{"formula": "InAlPAs(11-20)", "sg": "R3m, #160", "case": "6.2 Å thick", "xc": "DFT-PBE", "ionization energy [eV]": 5.27}
{"formula": "L12 Ni3Fe", "sg": "Pm-3m", "case": "(111) surface, 4.1 Å film", "xc": "DFT-PBE", "spin polarisation near the Fermi level [%]": -66.61, "maximum site-projected spin moment [μB]": 2.932}